DFT results

Task: estimate the GGA-PBEsol result for RbNaS (space group P-6m2).
Answer: elastic Debye temperature 204.6 K

Task: estimate the GGA-PBEsol result for ordered Mg0.4Cd0.2Zn0.4S (space group I-4m2).
Answer: elastic Debye temperature 306.0 K

Q: What does GGA-PBEsol give for YWN3 (space group P21/m)?
A: The elastic Debye temperature is 331.1 K.

Task: estimate the GGA-PBEsol result for K2Li2TiSe4 (space group C2/m).
Answer: elastic Debye temperature 280.6 K